First-principles data

[a photodiode's simulation (drift-diffusion, with HSE06's gap and carriers and r2SCAN's spectrum)] cubic As8Ga6SiZn in F-43m, wavelength: 850, thickness: 600, diameter: 5, bias: 1.2, gap: HSE06, bands: hse06: photodiode bandwidth = 62.44 GHz, quantum efficiency at 850 nm = 54 %, bandwidth-efficiency product = 33.99 GHz, saturation current density = 16967.6 A/cm²
[a photodiode's simulation (drift-diffusion, with HSE06's gap and AMSET on r2SCAN's bands)] rhombohedral In2KNaO4 in R-3m, wavelength: 248, thickness: 2000, diameter: 50, bias: 3, gap: HSE06, bands: semilocal: photodiode bandwidth = 6.99 GHz, quantum efficiency at 248 nm = 100 %, bandwidth-efficiency product = 6.99 GHz, saturation current density = 407.7 A/cm²
[a photodiode's simulation (drift-diffusion, with HSE06's gap and AMSET on r2SCAN's bands)] MgAlSbTe in Pmn21, wavelength: 355, thickness: 2000, diameter: 80, bias: 5, gap: HSE06, bands: semilocal: photodiode bandwidth = 7.70 GHz, quantum efficiency at 355 nm = 100 %, bandwidth-efficiency product = 7.70 GHz, saturation current density = 432.4 A/cm²
[a photodiode's simulation (drift-diffusion, with HSE06's gap and AMSET on r2SCAN's bands)] Ruddlesden-Popper Ba2SnO4 in I4/mmm, wavelength: 193, thickness: 2000, diameter: 80, bias: 5, gap: HSE06, bands: semilocal: photodiode bandwidth = 3.80 GHz, quantum efficiency at 193 nm = 100 %, bandwidth-efficiency product = 3.80 GHz, saturation current density = 463.2 A/cm²
[a photodiode's simulation (drift-diffusion, with HSE06's gap and AMSET on r2SCAN's bands)] HgCdBr4 in R-3m, wavelength: 355, thickness: 2000, diameter: 50, bias: 3, gap: HSE06, bands: semilocal: photodiode bandwidth = 1.23 GHz, quantum efficiency at 355 nm = 97 %, bandwidth-efficiency product = 1.20 GHz, saturation current density = 144.0 A/cm²
[a photodiode's simulation (drift-diffusion, with HSE06's gap and AMSET on r2SCAN's bands)] Sc3InO6 in Ibca, wavelength: 193, thickness: 1200, diameter: 40, bias: 3, gap: HSE06, bands: semilocal: photodiode bandwidth = 14.69 GHz, quantum efficiency at 193 nm = 100 %, bandwidth-efficiency product = 14.69 GHz, saturation current density = 2600.3 A/cm²
[a photodiode's simulation (drift-diffusion, with HSE06's gap and AMSET on r2SCAN's bands)] orthorhombic K2P2Pd in Cmcm, wavelength: 630, thickness: 500, diameter: 5, bias: 0, gap: HSE06, bands: semilocal: photodiode bandwidth = 1.99 GHz, quantum efficiency at 630 nm = 20 %, bandwidth-efficiency product = 0.40 GHz, saturation current density = 558.9 A/cm²
[a photodiode's simulation (drift-diffusion, with HSE06's gap and AMSET on r2SCAN's bands)] monoclinic aluminium antimonate in P2/c, wavelength: 193, thickness: 2000, diameter: 80, bias: 5, gap: HSE06, bands: semilocal: photodiode bandwidth = 9.88 GHz, quantum efficiency at 193 nm = 100 %, bandwidth-efficiency product = 9.88 GHz, saturation current density = 912.1 A/cm²
[a photodiode's simulation (drift-diffusion, with HSE06's gap and AMSET on r2SCAN's bands)] tetragonal CdMg4S5 in I4/m, wavelength: 248, thickness: 2000, diameter: 50, bias: 3, gap: HSE06, bands: semilocal: photodiode bandwidth = 3.21 GHz, quantum efficiency at 248 nm = 100 %, bandwidth-efficiency product = 3.21 GHz, saturation current density = 279.6 A/cm²
[a photodiode's simulation (drift-diffusion, with HSE06's gap and AMSET on r2SCAN's bands)] Ga5P3Se3 in Pc: photodiode bandwidth = 31.25 GHz, bandwidth-efficiency product = 27.02 GHz, saturation current density = 6962.5 A/cm², quantum efficiency at 430 nm = 86 %
[a photodiode's simulation (drift-diffusion, with HSE06's gap and AMSET on r2SCAN's bands)] orthorhombic Al2As3Tl in Cmc21, wavelength: 630, thickness: 600, diameter: 10, bias: 0.5, gap: HSE06, bands: semilocal: photodiode bandwidth = 25.19 GHz, quantum efficiency at 630 nm = 89 %, bandwidth-efficiency product = 22.44 GHz, saturation current density = 5574.0 A/cm²
[a photodiode's simulation (drift-diffusion, with HSE06's gap and AMSET on r2SCAN's bands)] tetragonal zirconium(IV) oxide: photodiode bandwidth = 4.38 GHz, bandwidth-efficiency product = 4.38 GHz, saturation current density = 2870.1 A/cm², quantum efficiency at 193 nm = 100 %
[a photodiode's simulation (drift-diffusion from r2SCAN and HSE06, with an input set by hand)] orthorhombic Hf3N2O3 in Cmcm, wavelength: 248, thickness: 2000, diameter: 50, bias: 3, gap: HSE06, bands: semilocal, shift: 0.26 (remark: with an input set by hand): photodiode bandwidth = 3.52 GHz, quantum efficiency at 248 nm = 84 %, bandwidth-efficiency product = 2.97 GHz, saturation current density = 855.0 A/cm²
[a photodiode's simulation (drift-diffusion, with HSE06's gap and AMSET on r2SCAN's bands)] monoclinic iridium diphosphide in C2/c, wavelength: 630, thickness: 600, diameter: 10, bias: 0.5, gap: HSE06, bands: semilocal: photodiode bandwidth = 22.52 GHz, quantum efficiency at 630 nm = 71 %, bandwidth-efficiency product = 16.10 GHz, saturation current density = 5593.0 A/cm²
[a photodiode's simulation (drift-diffusion, with HSE06's gap and AMSET on r2SCAN's bands)] monoclinic lanthanum(III) molybdate in C2/c: photodiode bandwidth = 0.12 GHz, bandwidth-efficiency product = 0.12 GHz, saturation current density = 10.2 A/cm², quantum efficiency at 193 nm = 100 %
[a photodiode's simulation (drift-diffusion from r2SCAN+rVV10 and HSE06, with an input set by hand)] orthorhombic AsCdGaS in Pmn21, wavelength: 530, thickness: 600, diameter: 10, bias: 0.5, gap: HSE06, bands: semilocal, shift: -0.17 (remark: with an input set by hand): photodiode bandwidth = 75.63 GHz, quantum efficiency at 530 nm = 96 %, bandwidth-efficiency product = 72.89 GHz, saturation current density = 10009.0 A/cm²
[a photodiode's simulation (drift-diffusion, with HSE06's gap and carriers and r2SCAN+rVV10's spectrum)] orthorhombic As2Ga3GeSb in Imm2, wavelength: 850, thickness: 800, diameter: 10, bias: 2.8, gap: HSE06, bands: hse06: photodiode bandwidth = 109.24 GHz, quantum efficiency at 850 nm = 94 %, bandwidth-efficiency product = 103.01 GHz, saturation current density = 41179.8 A/cm²
[a photodiode's simulation (drift-diffusion, with HSE06's gap and AMSET on r2SCAN's bands)] Ca2Ga2O5 in Pnma, wavelength: 248, thickness: 2000, diameter: 80, bias: 5, gap: HSE06, bands: semilocal: photodiode bandwidth = 6.20 GHz, quantum efficiency at 248 nm = 100 %, bandwidth-efficiency product = 6.20 GHz, saturation current density = 711.4 A/cm²
[a photodiode's simulation (drift-diffusion from r2SCAN+rVV10 and HSE06, with an input set by hand)] rhombohedral Mg2O6SbTl in R3, wavelength: 266, thickness: 1000, diameter: 30, bias: 2, gap: HSE06, bands: semilocal, shift: 0.76 (remark: with an input set by hand): photodiode bandwidth = 15.47 GHz, quantum efficiency at 266 nm = 100 %, bandwidth-efficiency product = 15.47 GHz, saturation current density = 2379.9 A/cm²
[a photodiode's simulation (drift-diffusion, with HSE06's gap and AMSET on r2SCAN's bands)] trigonal In4K3Na3O12Sc2 in P-3m1: photodiode bandwidth = 5.66 GHz, bandwidth-efficiency product = 5.66 GHz, saturation current density = 440.8 A/cm², quantum efficiency at 248 nm = 100 %
[a photodiode's simulation (drift-diffusion, with HSE06's gap and carriers and r2SCAN's spectrum)] orthorhombic BiSbSe3 in Pnma: photodiode bandwidth = 3.61 GHz, bandwidth-efficiency product = 2.69 GHz, saturation current density = 6701.9 A/cm², quantum efficiency at 940 nm = 75 %
[a photodiode's simulation (drift-diffusion, with HSE06's gap and carriers and r2SCAN+rVV10's spectrum)] trigonal SeTe3 in P3121, wavelength: 940, thickness: 600, diameter: 5, bias: 1.2, gap: HSE06, bands: hse06: photodiode bandwidth = 62.04 GHz, quantum efficiency at 940 nm = 100 %, bandwidth-efficiency product = 62.03 GHz, saturation current density = 19598.1 A/cm²
[a photodiode's simulation (drift-diffusion, with HSE06's gap and AMSET on r2SCAN's bands)] rhombohedral B3KSi in R-3m, wavelength: 355, thickness: 2000, diameter: 50, bias: 3, gap: HSE06, bands: semilocal: photodiode bandwidth = 9.82 GHz, quantum efficiency at 355 nm = 100 %, bandwidth-efficiency product = 9.82 GHz, saturation current density = 567.2 A/cm²
[a photodiode's simulation (drift-diffusion from r2SCAN+rVV10 and HSE06, with an input set by hand)] monoclinic As4Ga6GeSe5 in C2, wavelength: 580, thickness: 500, diameter: 5, bias: 0, gap: HSE06, bands: semilocal, shift: -0.2 (remark: with an input set by hand): photodiode bandwidth = 39.13 GHz, quantum efficiency at 580 nm = 99 %, bandwidth-efficiency product = 38.75 GHz, saturation current density = 5112.6 A/cm²
[a photodiode's simulation (drift-diffusion, with HSE06's gap and AMSET on r2SCAN's bands)] Hg2CdZnBr8 in R3m, wavelength: 355, thickness: 2000, diameter: 50, bias: 3, gap: HSE06, bands: semilocal: photodiode bandwidth = 0.84 GHz, quantum efficiency at 355 nm = 99 %, bandwidth-efficiency product = 0.82 GHz, saturation current density = 115.0 A/cm²
[a photodiode's simulation (drift-diffusion from r2SCAN and HSE06, with an input set by hand)] chalcopyrite MgP2Sn, wavelength: 470, thickness: 500, diameter: 20, bias: 1.2, gap: HSE06, bands: semilocal, shift: -0.47 (remark: with an input set by hand): photodiode bandwidth = 46.79 GHz, quantum efficiency at 470 nm = 100 %, bandwidth-efficiency product = 46.79 GHz, saturation current density = 7826.2 A/cm²
[a photodiode's simulation (drift-diffusion, with HSE06's gap and AMSET on r2SCAN's bands)] m-lanthanum orthovanadate: photodiode bandwidth = 0.14 GHz, bandwidth-efficiency product = 0.14 GHz, saturation current density = 18.9 A/cm², quantum efficiency at 193 nm = 100 %
[a photodiode's simulation (drift-diffusion, with HSE06's gap and AMSET on r2SCAN's bands)] orthorhombic CsGaSb4 in Pnma, wavelength: 670, thickness: 2000, diameter: 20, bias: 3, gap: HSE06, bands: semilocal: photodiode bandwidth = 9.79 GHz, quantum efficiency at 670 nm = 100 %, bandwidth-efficiency product = 9.79 GHz, saturation current density = 690.6 A/cm²
[a photodiode's simulation (drift-diffusion, with HSE06's gap and AMSET on r2SCAN's bands)] trigonal Mg5SeTe4 in P3m1: photodiode bandwidth = 4.97 GHz, bandwidth-efficiency product = 4.94 GHz, saturation current density = 342.4 A/cm², quantum efficiency at 355 nm = 99 %
[a photodiode's simulation (drift-diffusion from r2SCAN+rVV10 and HSE06, with an input set by hand)] rhombohedral CaN2Sn in R-3m, wavelength: 355, thickness: 2000, diameter: 50, bias: 3, gap: HSE06, bands: semilocal, electron mobility: 240, hole mobility: 23, shift: 0.3 (remark: with an input set by hand): photodiode bandwidth = 6.25 GHz, quantum efficiency at 355 nm = 96 %, bandwidth-efficiency product = 6.03 GHz, saturation current density = 1130.0 A/cm²
[a photodiode's simulation (drift-diffusion, with HSE06's gap and carriers and r2SCAN+rVV10's spectrum)] rhombohedral indium(II) telluride in R3m, wavelength: 940, thickness: 600, diameter: 5, bias: 1.2, gap: HSE06, bands: hse06: photodiode bandwidth = 43.31 GHz, quantum efficiency at 940 nm = 49 %, bandwidth-efficiency product = 21.06 GHz, saturation current density = 13106.6 A/cm²
[a photodiode's simulation (drift-diffusion, with HSE06's gap and AMSET on r2SCAN's bands)] tetragonal Al2As4GaTl in I-4, wavelength: 630, thickness: 600, diameter: 10, bias: 0.5, gap: HSE06, bands: semilocal: photodiode bandwidth = 57.50 GHz, quantum efficiency at 630 nm = 93 %, bandwidth-efficiency product = 53.40 GHz, saturation current density = 10306.5 A/cm²